HSE predicts that MoSe$_3$TeW (P3m1, trigonal) has a theoretical maximum gap around the Fermi energy of 1.079 eV and a theoretical HOMO-LUMO gap of 1.079 eV.

RPBE predicts that a 2D sheet of PtSe$_6$SnZr has a theoretical maximum gap around the Fermi energy of 0.772 eV and a theoretical HOMO-LUMO gap of 0.772 eV.

HSE predicts that the N$_{O}$ defect (site 1 of 4) in GeO$_4$PbSr (P2$_1$2$_1$2$_1$, orthorhombic) (1-in-16 replacement) has a theoretical maximum gap around the Fermi energy of 1.744 eV, a theoretical HOMO-LUMO gap of 1.661 eV, a total spin magnetic moment of the cell of 1 μB and a max. atomic spin moment m$_s$ of 0.572 μB.

HSE gives ZnS (R3m) a theoretical maximum gap around the Fermi energy of 3.723 eV and a theoretical HOMO-LUMO gap of 3.723 eV. Experiment gives ZnS (β (cubic)) a band gap of 3.6 eV (direct).

PBE+D3(BJ) predicts that C substituting for N (next to 1 Al and 3 B) in AlBN2 (P3m1) (under -1% of biaxial strain in the (0001) plane, 25% C) has a theoretical maximum gap around the Fermi energy of 1.836 eV and a theoretical HOMO-LUMO gap of 0.000 eV.

GGA-PBE gives BaF$_8$Sr$_3$ (Pm$\bar{3}$m, cubic) a theoretical maximum gap around the Fermi energy of 6.482 eV and a theoretical HOMO-LUMO gap of 6.482 eV.

r²SCAN predicts that a 2D sheet of Bi$_2$S$_3$Sb$_2$Te$_3$ has a theoretical maximum gap around the Fermi energy of 0.911 eV and a theoretical HOMO-LUMO gap of 0.911 eV.

mBJ gives a neutral Te vacancy in Mg3CTe (Pm-3m) (40-atom cell) a theoretical maximum gap around the Fermi energy of 0.483 eV and a theoretical HOMO-LUMO gap of 0.483 eV.